Compound & Method & Calculated bandgap [eV] \\
\hline
B2 neptunium monotelluride & PBEsol & 0.00 \\